We ran r2SCAN+rVV10 with HSE06 band edges on P4/nmm ThOTe(001) on P63/mmc WSe2(0001) and found that its valence offset (film less substrate) is -0.348 eV and its conduction offset (film less substrate) is -1.22 eV.
We ran r2SCAN+rVV10 with HSE06 band edges on P42/mnm TiO2(100) on P63/mmc BaAgP(10-12), lattice match 2 and found that its valence offset (film less substrate) is -3.18 eV and its conduction offset (film less substrate) is -0.543 eV.
We ran r2SCAN+rVV10 with HSE06 band edges on Fm-3m SrF2(111) on I4/mmm KAgO(110) and found that its valence offset (film less substrate) is -4.57 eV and its conduction offset (film less substrate) is 1.54 eV.
When Fm-3m CaO(100) on Pnnm RuSb2(101) is calculated with r2SCAN+rVV10 with HSE06 band edges, the valence offset (film less substrate) is -2.35 eV and the conduction offset (film less substrate) is 2.45 eV.
When Pmc21 AlInN2(100) [wurtzite (11-20)] on Pn-3m Cu2O(111) is calculated with r2SCAN+rVV10 with HSE06 band edges, the valence offset (film less substrate) is -0.587 eV and the conduction offset (film less substrate) is -0.0243 eV.
When Cmcm BaZnOS(010) on Cmcm TlI(010) is calculated with r2SCAN+rVV10 with HSE06 band edges, the valence offset (film less substrate) is -0.422 eV and the conduction offset (film less substrate) is 0.706 eV.
We ran r2SCAN+rVV10 with HSE06 band edges on I-42d AgGaSe2(101) on I-42d AgAlSe2(101) and found that its valence offset (film less substrate) is 0.311 eV and its conduction offset (film less substrate) is -0.613 eV.
We ran r2SCAN+rVV10 with HSE06 band edges on R-3m Ba3As2O8(0001) on Fm-3m ZrO2(111) and found that its valence offset (film less substrate) is 2.15 eV and its conduction offset (film less substrate) is 3.42 eV.
When P-4m2 AlInP2(112) [zincblende (110)] on Fd-3m Si(100), lattice match 4 is calculated with r2SCAN+rVV10 with HSE06 band edges, the valence offset (film less substrate) is -0.485 eV and the conduction offset (film less substrate) is 0.586 eV.
We ran r2SCAN+rVV10 with HSE06 band edges on P4/nmm LaOF(001) on F-43m DyNiSb(100) (remark: 4f levels left out) and found that its valence offset (film less substrate) is -4.10 eV and its conduction offset (film less substrate) is 1.86 eV.
When P4/ncc Sr3SiO5(101) on R-3m BaGeF6(11-20) is calculated with r2SCAN+rVV10 with HSE06 band edges, the valence offset (film less substrate) is 4.32 eV and the conduction offset (film less substrate) is 1.37 eV.
When R-3m Ca2AsI(10-11) on I-42d CuInS2(110) is calculated with r2SCAN+rVV10 with HSE06 band edges, the valence offset (film less substrate) is 0.354 eV and the conduction offset (film less substrate) is 1.27 eV.